{"compound": "C2H2 adsorbed on Rh(111)", "method": "detailed balance with unit sticking on rev-vdW-DF2", "remark": "this method missed its lab check on binding energies", "log10 of the rate constant for desorption in s⁻¹ at 200 °C": -13.0, "log10 of the rate constant for desorption in s⁻¹ at 300 °C": -7.8, "log10 of the rate constant for desorption in s⁻¹ at 400 °C": -4.2}
{"compound": "tetragonal copper dialuminide", "space_group": "I4/mcm, no. 140", "system": "freestanding 1.12 nm (101) film, 18-atomic-layer slab, both surfaces Al-terminated, unrelaxed spacing of 0.34 Å to the subsurface Cu layer, T = 300 K, transport along [010]", "method": "PBEsol on rescaled r2SCAN geometries", "remark": "not checked against measurements; partly reconstructed from the ideal cut", "ballistic conductance per unit width at E − EF = -0.2 eV [G₀/nm]": 9.38, "ballistic conductance per unit width at E − EF = -0.1 eV [G₀/nm]": 8.89, "ballistic conductance per unit width at E − EF = +0.1 eV [G₀/nm]": 9.54, "ballistic conductance per unit width at E − EF = +0.2 eV [G₀/nm]": 9.32}